Compound, Symmetry, System, Functional, Remark, Result
Lu2NiO4, P21, -, r2SCAN+U, -, formation energy -3.09 eV/atom
Tl2RaGeTe4, P21/c, -, r2SCAN, -, magnetic moment 0.00 μB/atom
Co2MnO5(OH), Cm, (100) surface plane, r2SCAN+rVV10, -, surface energy 1.44 J/m2
Ga2Sn2O6(N2O2), Pnnm, -, r2SCAN+rVV10, -, formation energy -1.38 eV/atom
In2WO3, Cmcm, -, r2SCAN, -, density 6.70 g/cm³; energy above competing phases 95 meV/atom; cohesive energy 5.02 eV/atom; states at Fermi level 0.17 per eV per atom
Nb3V2Mn7, P4/mmm, (001) surface plane, r2SCAN, -, surface energy 2.22 J/m2
Sr2Al2TiO7, P-421m, (001) surface plane, r2SCAN, -, surface energy 1.18 J/m2
Cs5BaMg6Mn6Bi12, Pmmm, -, r2SCAN, -, formation energy -0.42 eV/atom
SrCd2O3, Immm, -, r2SCAN, -, volume 14.3 Å³/atom
Hf2TaC2N, P-3m1, (01-13) surface plane, r2SCAN, -, surface energy 2.09 J/m2
NiBe2, I4/mmm, -, r2SCAN, -, density 5.01 g/cm³; cohesive energy 4.40 eV/atom; states at Fermi level 0.293 per eV per atom
RbCr2OsO6, P6322, -, r2SCAN+U, -, shear modulus 26 GPa; Young's modulus 68 GPa
Ti3BiN, Pm-3m, "double counting: fixed, bands: r2scan, kelvin: 600", r2SCAN+DMFT at 600 K with a fixed double counting, -, "magnetic ions' share of the states at the poorer edge of the gap by DMFT, taken as 0 if there is no gap or a wide band sets it 0.00 %"
Rh3IrW2O12, Cmm2, -, r2SCANh, -, calculated least direct gap 0.79 eV; density 9.11 g/cm³; energy above competing phases 22 meV/atom
MoMn3Ga2C2, P3m1, -, r2SCAN, -, density 7.45 g/cm³; energy above competing phases 34 meV/atom; cohesive energy 4.68 eV/atom; states at Fermi level 0.46 per eV per atom
CdIn2GeAs4, I-42m, -, r2SCAN, -, calculated least direct gap 0.09 eV
Zn2SnSb2, Cmcm, (150) surface, r2SCAN+rVV10, -, surface energy 0.60 J/m2
Cu3FeRh4O9, C2/m, -, r2SCAN+U, the magnetic order is undecided, largest atomic moment 4.00 μB; magnetisation 0.30 T; lead of parallel spins over the best other order 0.0 meV per magnetic atom
PdSnGe, P3m1, -, r2SCAN, -, density 7.60 g/cm³; energy above competing phases 96 meV/atom; cohesive energy 3.99 eV/atom; states at Fermi level 0.26 per eV per atom
CuBS2, Pna21, (210) surface, r2SCAN, may be polar, surface energy 0.48 J/m2
Cs2LaF5, Pnma, -, PBE0, -, volume 25.3 Å³/atom
NbVO5, P4/n, -, r2SCAN, -, shear modulus 47 GPa; Young's modulus 102 GPa
Li2AgSiO4, C2/c, -, HSE06, -, formation energy -1.93 eV/atom
Pd3H2, R-3c, -, r2SCAN, -, formation energy -0.07 eV/atom
Ni2WO5, P-1, -, r2SCAN+U, -, formation energy -1.72 eV/atom
ZnCo3S8, P63/mmc, -, r2SCAN, -, formation energy -0.35 eV/atom
MnCN2, R-3m, -, r2SCAN, -, density 3.46 g/cm³; energy above competing phases 6 meV/atom; cohesive energy 5.41 eV/atom
GaGe2Bi, I-42d, (100) surface plane, r2SCAN+rVV10, -, surface energy 0.73 J/m2
Fe3Pd, Fm-3m, -, r2SCAN, -, density 8.82 g/cm³; energy above competing phases 84 meV/atom; cohesive energy 4.51 eV/atom; states at Fermi level 0.61 per eV per atom
Pd2S, P21212, -, r2SCAN+rVV10, -, volume 16.6 Å³/atom
Sr4O3, I-43m, -, r2SCAN, -, density 4.45 g/cm³; energy above competing phases 112 meV/atom; cohesive energy 4.68 eV/atom
CaRu2O5, Pnma, -, HSE06, -, magnetic moment 0.00 μB/atom